Calculated properties

compound; symmetry; case; method; 1D u_rms (Si, 298 K, ML potential) [Å]
Hf9Re3PtSi; P63/mmc; element: Si; PET-MAD, harmonic, on a structure that the potential relaxed and DFT didn't; 0.068